DFT results

bare Mo(110) versus β-Si3N4(0001) with 6.0 OH and 6.0 NH per nm², initial uptake of MoCl5 after the inhibitor pyridine (100 Pa; a full layer wherever it stays), precursor at 10 Pa
functional: transition-state theory on optB88-vdW//r2SCAN+rVV10 (no better than guessing on published processes)
remark: r2SCAN+rVV10 missed its lab check on sticking probabilities; first steps on ideal surfaces, not a film's selectivity; the limits are for a further step that takes 1 s or no time; the slab has a lower form; this approach missed its lab check on selectivity; uptake on Mo(110) may be too high; uptake on hydroxylated Si3N4 may be too high
lower limit of log10 of the uptake rate on Mo(110) over that on hydroxylated Si3N4 (250 °C): 0.0
lower limit of log10 of the uptake rate on Mo(110) over that on hydroxylated Si3N4 (400 °C): -2.5
lower limit of log10 of the uptake rate on Mo(110) over that on hydroxylated Si3N4 (550 °C): -4.5
upper limit of log10 of the uptake rate on Mo(110) over that on hydroxylated Si3N4 (250 °C): 4.1
upper limit of log10 of the uptake rate on Mo(110) over that on hydroxylated Si3N4 (400 °C): 4.2
upper limit of log10 of the uptake rate on Mo(110) over that on hydroxylated Si3N4 (550 °C): 4.2